DFT results

According to MACE-MPA-0 (machine-learned potential), MnZnCr₃AlSe₈ (R3m, No. 160) has an E_f of -0.62 eV atom⁻¹.
According to PBEsol, Hf₅Al₃ (I4/mcm, No. 140) has an E_f of -0.29 eV atom⁻¹.
At the LDA level, C₁₇H₁₀N₅O₈Se₄ (P1̄, No. 2) (remark: doubtful: it includes the strain energy of another functional's geometry) shows an E_f of -0.17 eV atom⁻¹.
According to PET-OMAD-S (machine-learned potential), Ti2MoGe2 (P4/mbm) has an E_f of -0.64 eV atom⁻¹.